Computed values

Crystal; Symmetry; System; Method; Mean outward shift of the defect site's first shell of neighbours [Å]; Largest shift of a host atom [Å]
PtNi5Al6; Cmmm; neutral Ni vacancy (site 3 of 3), 36-atom cell; DFT-r2SCAN; -0.047; 0.056